First-principles data

Q: What does r²SCAN+rVV10 give for Sc₅PTe₅ (space group C2/m)?
A: The mean Bader atomic volume of scandium is 11.8 Å^3, the mean Bader atomic volume of phosphorus is 30.7 Å^3 and the mean Bader atomic volume of tellurium is 38.5 Å^3.

Q: What does r2SCAN meta-GGA give for YSc2In (space group P4/mmm)?
A: The mean Bader atomic volume of yttrium is 20.5 Å^3, the mean Bader atomic volume of scandium is 19.2 Å^3 and the mean Bader atomic volume of indium is 41.8 Å^3.

Task: estimate the r2SCAN meta-GGA result for Ba8Cu2Ag (space group C2/m).
Answer: mean Bader atomic volume of barium 52.7 Å^3, mean Bader atomic volume of copper 46.7 Å^3 and mean Bader atomic volume of silver 57.9 Å^3

Task: estimate the r²SCAN+rVV10 result for the bismuth cadmium indium chloride BiCdInCl₆ (space group P3̄1c).
Answer: mean Bader atomic volume of bismuth 20.5 Å^3, mean Bader atomic volume of cadmium 15.9 Å^3, mean Bader atomic volume of indium 31.1 Å^3 and mean Bader atomic volume of chlorine 33.5 Å^3